Simulation summary

formula & system & functional & remark & result \\
\hline
Ti substituting for W at the (211) twin boundary in C11b WSi2 & one solute atom per 0.85 nm² & DFT-r2SCAN & not checked against measurements & E$_{seg}$^FS (substitutional in bulk WSi$_2$ → lowest-energy site on either fracture surface, negative = bound) -0.59 eV \\
ruthenium on W sites in the tetragonal WSi$_2$(110) / Ti-terminated TiN(111) coincidence interface & area per solute 0.71 nm², supercell with 4:9 surface cells, rotation angle 0.2°, in-plane strains in TiN of 1.2% and 0.4% & DFT-r2SCAN & not checked against measurements; an idealized interface, with no sites tried inside the TiN; the conductor would break within itself first & substitutional-solute segregation energy to the WSi$_2$ fracture surface from bulk WSi$_2$ (negative for favorable segregation) -2.24 eV \\